Nb(OH)2F3 + H2O → Nb(OH)3F2 + HF (gas-phase protonolysis) was studied in ωB97M-V//ωB97X-D3(BJ) (remark: this method missed its lab check on transition metals' reaction enthalpies), where its reaction enthalpy at 298 K equals 36.2 kJ/mol, its Gibbs energy of reaction at 100 °C and 1 bar equals 39.4 kJ/mol, its Gibbs energy of reaction at 200 °C and 1 bar equals 40.3 kJ/mol, its Gibbs energy of reaction at 300 °C and 1 bar equals 41.1 kJ/mol and its Gibbs energy of reaction at 400 °C and 1 bar equals 41.9 kJ/mol.
Within DFT-r2SCAN, Bi at the Cu(111)/Ta-terminated rock-salt TaN(111) coincidence interface (on the most loosely packed Cu site, 0.72 nm²/solute, 13:9 matched surface cells, rotated 13.9°, TaN strained by -2.3%/-2.3%) (remark: not checked against measurements; an idealized interface, with no sites tried inside the TaN; the partner has distorted) is found to have a segregation energy from a substitutional site in bulk Cu (negative if bound) of -0.11 eV.
Within HSE06 ΔSCF on r2SCAN+rVV10 geometries, a surface N atom (bonded to H and 3 Ga; level with the adsorbate-free surface's top heavy atom) beside reacted HCOOH (split into CHO2 (on Ga) and H (on N)) on clean GaN(10-10) slab (surface concentration Γ = 1.01 nm⁻²) (remark: its lab check passed, but had no case like this; other products may be lower) is found to have a core-level N 1s binding energy (from the vacuum level of the adsorbate-free surface, calibrated to one measured line) of 403.15 eV and a core-level N 1s binding-energy shift (relative to the substrate's own line) of 1.36 eV.
Within LAK on r2SCAN geometries, β-Ga2O3 (C2/m) with Se on 1.11% of the O sites (6.3×10²⁰ cm⁻³) (periodic array of neutral dopants, site beside 3 Ga (1 of them tetrahedral), at the undoped r2SCAN lattice, no spin-orbit coupling) (remark: not checked against measurements) is found to have a number of free carriers per dopant in the host's bands of 0.00.